Within rev-vdW-DF2, adsorbed SiH2Cl2 on Me-amd-precovered (1.9 nm⁻²) Ni/Si-terminated NiSi(111) (1.54 nm² cell, Me-amd: N,N'-dimethylacetamidinate) (remark: this method missed its lab check on clean surfaces; an adsorbed state may be short-lived; the search may have missed a lower arrangement of the layer; the clean surface's cell may differ in width) is found to have a change in adsorption energy from the clean surface (positive if weaker) of -0.17 eV.
HCO on Ru(0001) with 5.9 preadsorbed Cl atoms per nm² (lateral cell area: 1.02 nm²) was studied in rev-vdW-DF2 (remark: this method missed its lab check on clean surfaces; an adsorbed state may be short-lived), where its change in adsorption energy from the clean surface (positive if weaker) equals 0.21 eV.
atomic hydrogen bound to Mo(321) in the presence of 2.4 preadsorbed acac ligands per nm² (1.67 nm² cell, acac: acetylacetonate) was studied in rev-vdW-DF2 (remark: this method missed its lab check on clean surfaces; the clean surface's cell may differ in width), where its change in adsorption energy from the clean surface (positive if weaker) equals 0.01 eV.
CH3CH2I adsorbed on an Ir(111) slab already carrying 2.5 Me-amd per nm² (1.61 nm² cell, Me-amd: N,N'-dimethylacetamidinate) was studied in optB88-vdW//rev-vdW-DF2 (remark: the same calculation in rev-vdW-DF2 missed its lab check on clean surfaces; the clean surface's cell may differ in width), where its change in adsorption energy from the clean surface (positive if weaker) equals 0.33 eV.
H2* on Si-precovered Ni-terminated δ-Ni2Si(100) (cell axes ordered b < a < c, 13.4 Si per nm²) (lateral cell area: 1.05 nm²) was studied in rev-vdW-DF2 (remark: this method missed its lab check on clean surfaces; it binds differently on the clean surface), where its change in adsorption energy from the clean surface (positive if weaker) equals 0.50 eV.
SiH3CH3/C54-TiSi2(111) (Si termination, F precoverage 15.4 nm⁻²) (lateral cell area: 1.36 nm²) was studied in r²SCAN+rVV10//rev-vdW-DF2 (remark: the same calculation in rev-vdW-DF2 missed its lab check on clean surfaces; the surface itself rearranges; the layer rearranges into a lower form than its reference; the layer has a lower arrangement that the search missed; may include a further rebuilding of the surface; it binds differently on the clean surface), where its change in adsorption energy from the clean surface (positive if weaker) equals 0.19 eV.
Within RPBE//rev-vdW-DF2, AlCl3 on iodine-covered, Al-terminated θ-CuAl2(001) (I coverage 6.8 nm⁻²) (lateral cell area: 1.46 nm²) (remark: the same calculation in rev-vdW-DF2 missed its lab check on clean surfaces; the surface itself rearranges; it binds differently on the clean surface) is found to have a change in adsorption energy from the clean surface (positive if weaker) of 1.08 eV.
Within optB88-vdW//rev-vdW-DF2, SiH3 adsorbed on Co/Si-terminated CoSi(100) precovered with 2.6 acac per nm² (1.56 nm² cell, acac: acetylacetonate) (remark: the same calculation in rev-vdW-DF2 missed its lab check on clean surfaces; the clean surface's cell may differ in width) is found to have a change in adsorption energy from the clean surface (positive if weaker) of 0.78 eV.
SiH3SiH2SiH2 adsorbed on a silicon-terminated Mo3Si(110) slab precovered with 5.9 iodine atoms per nm² (lateral cell area: 1.35 nm²) was studied in rev-vdW-DF2 (remark: this method missed its lab check on clean surfaces; an adsorbate has partly split), where its change in adsorption energy from the clean surface (positive if weaker) equals 2.19 eV.
CH2OH/Rh(211) with 1.7 EtCp nm⁻² preadsorbed (lateral cell area: 1.78 nm²) was studied in optB88-vdW//rev-vdW-DF2 (remark: the same calculation in rev-vdW-DF2 missed its lab check on clean surfaces; the clean surface's cell may differ in width), where its change in adsorption energy from the clean surface (positive if weaker) equals 0.06 eV.
Al(CH3)2 on the Al/Sc-terminated (111) surface of Al3Sc at an initial Br coverage of 8.6 atoms nm⁻² (lateral cell area: 1.16 nm²) was studied in r²SCAN+rVV10//rev-vdW-DF2 (remark: the same calculation in rev-vdW-DF2 missed its lab check on clean surfaces; the layer rearranges into a higher form than its reference, and a lower one may exist; an adsorbed state may be short-lived; it binds differently on the clean surface), where its change in adsorption energy from the clean surface (positive if weaker) equals 0.42 eV.
RhCl(CO)2 adsorbed on the Si-terminated (011) surface of MnP-type RhSi (axes b < a < c) with 7.6 Cl per nm² adsorbed beforehand (lateral cell area: 1.58 nm²) was studied in rev-vdW-DF2 (remark: this method missed its lab check on clean surfaces; the layer rearranges into a higher form than its reference, and a lower one may exist; an adsorbed state may be short-lived; it may split as it lands), where its change in adsorption energy from the clean surface (positive if weaker) equals 1.43 eV.
Co(EtCp)2 adsorbed on Si-terminated CoSi2(111) precovered with 2.7 N(CH3)2 per nm² (lateral cell area: 1.49 nm²) was studied in rev-vdW-DF2 (remark: this method missed its lab check on clean surfaces; includes a transfer of charge that depends on the cell, and is probably overstated), where its change in adsorption energy from the clean surface (positive if weaker) equals 0.46 eV.